Calculated properties

LDA gives Ti₂CN (112̄0) (R3̄m, no. 166) (t_film = 7.5 Å) a density of states within about 0.2 eV of the Fermi level of 0.335 states/eV per atom.

PBE predicts that LaRu₂P₂ (I4/mmm, no. 139) has a density of states within about 0.2 eV of the Fermi level of 0.536 states/eV per atom.

optB88-vdW gives barium silicide (112̄0) (P6/mmm, no. 191) (t_film = 10.2 Å) a density of states within about 0.2 eV of the Fermi level of 0.317 states/eV per atom.

rev-vdW-DF2 predicts that the (100) surface of Zr2Au (I4/mmm) (9.9 Å film) has a density of states within about 0.2 eV of the Fermi level of 1.002 states/eV per atom.

PBE predicts that SrTiNi₂Sb₂ (R3m, no. 160) has a density of states within about 0.2 eV of the Fermi level of 0.316 states/eV per atom.

PBE predicts that PbSn₄ (100) (I4̄m2, no. 119) (t_film = 7.0 Å) has a density of states within about 0.2 eV of the Fermi level of 0.402 states/eV per atom.

PBE predicts that B2 ScRu (Pm-3m) has a density of states within about 0.2 eV of the Fermi level of 0.965 states/eV per atom and a mean Fermi velocity of 4.977 10⁵ m/s.

PBEsol gives ZrMo₂N₃ (010) (Cmc2₁, no. 36) (t_film = 22.5 Å) a density of states within about 0.2 eV of the Fermi level of 0.371 states/eV per atom.

PBE gives ordered NiGe₀.₅Si₀.₅ (100) (P2₁, no. 4) (t_film = 9.3 Å) a density of states within about 0.2 eV of the Fermi level of 0.413 states/eV per atom.

PBE+D3(BJ) predicts that CaBe₂Ge₂ (100) (P4/nmm, no. 129) (t_film = 8.1 Å) (remark: doubtful: the k-mesh, or the interpolation on it, may be too coarse) has a density of states within about 0.2 eV of the Fermi level of 0.290 states/eV per atom.

PBEsol gives Cu2Sb-type manganese aluminum germanide (100) (P4/nmm, no. 129) (t_film = 3.8 Å) a density of states within about 0.2 eV of the Fermi level of 0.807 states/eV per atom, a spin polarisation near the Fermi level of -35.96 % and a largest spin moment on one atom of 2.787 μB.

LDA predicts that TaNbN (100) (P4/nmm, no. 129) (t_film = 4.7 Å) has a density of states within about 0.2 eV of the Fermi level of 0.803 states/eV per atom.